When zinc-blende beryllium telluride (+2.25% biaxial strain in the (001) plane) is calculated with GW (G₀W₀@PBE), the calculated E_gap is 2.50 eV. Measurements on unstrained BeTe (zinc blende, F-43m) find a band gap of 2.8 eV (300 K, indirect, optical reflection).
We ran LDA on t-zirconia (+1% uniaxial strain along [110]) and found that its ΔE vs. the undeformed cell is 1.544 meV/atom and its σ_uniaxial (tensile > 0) is 4.551 GPa.